Simulation summary

Task: estimate the LDA result for a (110)-oriented surface of YCuP (I4₁md) (slab thickness = 5.5 Å).
Answer: conduction band minimum below the vacuum level 3.67 eV

Task: estimate the mBEEF result for a (100)-oriented surface of In₂GaPSb₂ (I4̄m2) (slab thickness = 4.4 Å).
Answer: conduction band minimum below the vacuum level 4.03 eV

Q: What does PBEsol give for a (101̄1)-oriented surface of SrMn₂F₆ (P3̄1m) (slab thickness = 14.0 Å)?
A: The conduction band minimum below the vacuum level is 2.64 eV.

Q: What does r²SCAN give for a film, in (101) orientation, of CaCl₂ (thickness of about 14 Å, with substitution of the outermost Cl by F)?
A: The conduction band minimum below the vacuum level is 0.69 eV.